DFT results

Hg3Se2S (C2) was studied in r²SCAN+rVV10 with the gap of HSE06, with independent particles, where its maximum principal index of refraction at λ = 1550 nm equals 3.20.

Within r2SCAN meta-GGA, Mg4Pt3H5(213) (I4mm) is found to have a surface energy per unit area of 1.0 J/m2.